MgZn2O3 (space group Imm2), thickness: 300, lifetime: 1 by a device simulation on DFT inputs => photoresponsivity at 222 nm 156 mA/W, solar photocurrent density J_ph as log10 of its value in nA/cm² -6, external quantum efficiency η_ext under 222 nm illumination 87 %, long-wave response cut-off λ_50% (half of peak) 254 nm
wurtzite ZnO (space group P63mc, #186), thickness: 300, lifetime: 1 by a device simulation on DFT inputs => photoresponsivity at 222 nm 157 mA/W, solar photocurrent density J_ph as log10 of its value in nA/cm² 2.8, external quantum efficiency η_ext under 222 nm illumination 88 %, long-wave response cut-off λ_50% (half of peak) 304 nm